Computed values

amorphous SiO2 with 4.1 OH/nm², reaction C5H9O2* + H2 → tBuCOOH + H* at a full inhibitor layer of pivalic acid (bound by tBuCOOH + OH* → C5H9O2* + H2O; 2.8 per nm²), lateral cell area 1.45 nm², under 10 Pa of gas by transition-state theory on HSE06-D3(BJ)//r2SCAN+rVV10 (remark: r2SCAN+rVV10 missed its lab check on layers' densities and losses; one patch of a glass that a learned potential made; the loss may only thin the layer; the slab has a lower form) => lg(r_net / s⁻¹) per site, competing pathways excluded, T = 150 °C -19.6, lg(r_net / s⁻¹) per site, competing pathways excluded, T = 250 °C -15.4, lg(r_net / s⁻¹) per site, competing pathways excluded, T = 350 °C -12.6, lg(r_net / s⁻¹) per site, competing pathways excluded, T = 450 °C -10.5